First-principles data

HSE run on monoclinic HfO₂, carbon atom occupying an oxygen lattice site, minimum-energy configuration at every charge state (remark: the supercell may bias an open shell's anisotropy; not checked against measurements) finished: slope of the formation energy with tensile biaxial strain in the (001) plane (charge +3, Fermi level at the valence band top) = -35 meV/%, slope of the formation energy with tensile strain under uniaxial stress along [100] (charge +3, Fermi level at the valence band top) = 55 meV/%